First-principles data

r²SCAN+U run on Ba3Ce2O5Cl2 in I4/mmm finished: electron density of states mass = 1.2 m_e, effective density of conduction states at 300 K = 3.2e+19 per cm³, distance to the next conduction band of its spin = 0.25 eV, hole density of states mass = 36 m_e, effective density of valence states at 300 K = 5.5e+21 per cm³, distance to the next valence band of its spin = 0.00 eV
r²SCAN+rVV10 run on C7H15NaO7Te in P21, No. 4 finished: electron density of states mass = 2.3 m_e, effective density of conduction states at 300 K = 8.7e+19 per cm³, distance to the next conduction band = 0.34 eV, hole mass = 4.5 m_e, hole density of states mass = 6.5 m_e, effective density of valence states at 300 K = 4.2e+20 per cm³
r²SCAN run on B2 Ba1 O6 Pb1 in R-3, No. 148 finished: electron density of states mass = 1.1 m_e, effective density of conduction states at 300 K = 2.8e+19 per cm³, distance to the next conduction band = 3.73 eV, hole mass = 4.2 m_e, hole density of states mass = 8.7 m_e, effective density of valence states at 300 K = 6.4e+20 per cm³
r²SCAN+U+rVV10 run on Cs2VBr4F2 in C2/m finished: electron density of states mass = 12 m_e, effective density of conduction states at 300 K = 1.1e+21 per cm³, distance to the next conduction band of its spin = 0.00 eV, hole mass = 2.3 m_e, hole density of states mass = 4.8 m_e, effective density of valence states at 300 K = 2.6e+20 per cm³